First-principles data

1. gas-phase dissociation Si(OH)2(OMe) → Si(OH)2 + OCH3: PBE0-D3(BJ)//ωB97X-D3(BJ) (remark: not checked against measurements) BDE(0 K) 2.81 eV
2. the gas-phase dissociation W(CO)4(N2) → W(CO)4 + N2: PBE0-D3(BJ)//ωB97X-D3(BJ) (remark: not checked against measurements) BDE(0 K) 1.10 eV
3. gas-phase dissociation AlH3(NEtMe2) → AlH2(NEtMe2) + H: PBE0-D3(BJ)//ωB97X-D3(BJ) (remark: not checked against measurements) BDE(0 K) 3.53 eV
4. gas-phase dissociation NbEtCl4 → NbEtCl3 + Cl: ωB97M-V//ωB97X-D3(BJ) (remark: not checked against measurements) BDE(0 K) 3.07 eV
5. gas-phase dissociation SiMe2(NHMe) → SiMe(NHMe) + CH3: PBE0-D3(BJ)//ωB97X-D3(BJ) (remark: not checked against measurements) BDE(0 K) 2.14 eV
6. gas-phase dissociation AlMe2(OSiMe3) → AlMe(OSiMe3) + CH3: B2GP-PLYP-D3(BJ)//ωB97X-D3(BJ) (remark: not checked against measurements) BDE(0 K) 3.45 eV
7. gas-phase dissociation FeCp(SiH3)(CO) → Fe(SiH3)(CO) + Cp: PBE0-D3(BJ)//ωB97X-D3(BJ) (remark: not checked against measurements) BDE(0 K) 3.05 eV
8. splitting of a free MoClBr$_4$ molecule into neutral MoBr$_4$ and Cl fragments: B2GP-PLYP-D3(BJ)//ωB97X-D3(BJ) (remark: not checked against measurements) BDE(0 K) 2.05 eV
9. gas-phase dissociation SnMe2(OH) → SnMe2 + OH: B2GP-PLYP-D3(BJ)//ωB97X-D3(BJ) (remark: not checked against measurements) BDE(0 K) 2.79 eV
10. the gas-phase dissociation In(NEtMe)2 → In(NEtMe) + NEtMe: ωB97M-V//ωB97X-D3(BJ) (remark: not checked against measurements) BDE(0 K) 0.62 eV
11. vapor-phase CF$_3$CH=CHF splitting into neutral CF$_3$CHCH and F fragments, parent molecule: (E)-1,3,3,3-tetrafluoropropene: PBE0-D3(BJ)//ωB97X-D3(BJ) (remark: not checked against measurements) BDE(0 K) 5.27 eV
12. gas-phase dissociation SnMe2F → SnMeF + CH3: PBE0-D3(BJ)//ωB97X-D3(BJ) (remark: not checked against measurements) BDE(0 K) 1.35 eV
13. bond scission in a free AlH$_3$(PH$_3$) molecule to form AlH$_3$ and PH$_3$: ωB97M-V//ωB97X-D3(BJ) (remark: not checked against measurements) BDE(0 K) 0.52 eV
14. splitting of a free AlH$_2$Cl molecule into neutral AlHCl and H fragments: B2GP-PLYP-D3(BJ)//ωB97X-D3(BJ) (remark: not checked against measurements) BDE(0 K) 3.47 eV
15. bond scission in a free Ru(CO)$_2$(N$_2$) molecule to form Ru(CO)(N$_2$) and CO: PBE0-D3(BJ)//ωB97X-D3(BJ) (remark: not checked against measurements) BDE(0 K) 1.80 eV
16. gas-phase dissociation ZrCp2Cl2 → ZrCp2Cl + Cl: B2GP-PLYP-D3(BJ)//ωB97X-D3(BJ) (remark: not checked against measurements) BDE(0 K) 4.46 eV
17. the gas-phase dissociation Fe(CO)(NO) → Fe(NO) + CO: PBE0-D3(BJ)//ωB97X-D3(BJ) (remark: not checked against measurements; a ground state's spin is unsure) BDE(0 K) 1.52 eV
18. gas-phase dissociation SeHMe → SeH + CH3: PBE0-D3(BJ)//ωB97X-D3(BJ) (remark: not checked against measurements) BDE(0 K) 2.64 eV
19. bond scission in a free MoCl$_4$(OH) molecule to form MoCl$_4$ and OH: B2GP-PLYP-D3(BJ)//ωB97X-D3(BJ) (remark: not checked against measurements) BDE(0 K) 2.62 eV
20. gas-phase dissociation HiPr-amd → CH3CHNHC(CH3)NCH(CH3)2 + CH3, parent molecule: N,N'-diisopropylacetamidine: r²SCAN-D4//ωB97X-D3(BJ) (remark: not checked against measurements) BDE(0 K) 3.07 eV
21. splitting of a free Si(O)H$_2$ molecule into neutral SiH$_2$ and O fragments: CCSD(T)//ωB97X-D3(BJ) (remark: not checked against measurements) BDE(0 K) 6.24 eV
22. splitting of a free BiI$_2$ molecule into neutral BiI and I fragments: CCSD(T)//ωB97X-D3(BJ) (remark: not checked against measurements) BDE(0 K) 1.57 eV
23. splitting of a free OsOCl molecule into neutral OsO and Cl fragments: PBE0-D3(BJ)//ωB97X-D3(BJ) (remark: not checked against measurements; a ground state's spin is unsure; lacks the spin-orbit correction) BDE(0 K) 4.49 eV
24. bond scission in a free AlCl(SH) molecule to form AlCl and SH: CCSD(T)//ωB97X-D3(BJ) (remark: not checked against measurements) BDE(0 K) 1.98 eV